Task: estimate the r2SCAN result for VMnP [P-62m].
Answer: K_0 162 GPa